{"compound": "AcI", "space_group": "P6_3/mmc", "method": "phonons alone in r²SCAN, at 300 K", "r2SCAN electron mean free path at room temperature [nm]": 13.7}
{"compound": "Hg2CaNa", "space_group": "Fm-3m", "method": "phonons alone in r²SCAN, at 300 K", "r2SCAN electron mean free path at room temperature [nm]": 4.9}